Calculated properties

Bi3Po4 [R-3m] / r2SCAN+rVV10 / total magnetic moment per atom: 0.0 Bohr magnetons per atom